Simulation summary

1. In$_{4}$NiCa (Cmcm, no. 63): PBEsol (remark: not checked against measurements) ballistic conductance per unit area across the (001) plane 0.467 ×10¹⁵ S/m², ballistic conductance per unit area across the (100) plane 0.560 ×10¹⁵ S/m², ballistic conductance per unit area across the (010) plane 0.392 ×10¹⁵ S/m², ballistic conductance per unit area across the (110) plane 0.555 ×10¹⁵ S/m², ballistic conductance per unit area across the (101) plane 0.537 ×10¹⁵ S/m², ballistic conductance per unit area across the (011) plane 0.470 ×10¹⁵ S/m²